CaAu4In2 (I4/mmm, tetragonal) by N12 → electronic DOS in a window of about ±0.2 eV centered on the Fermi energy 0.291 states/eV per atom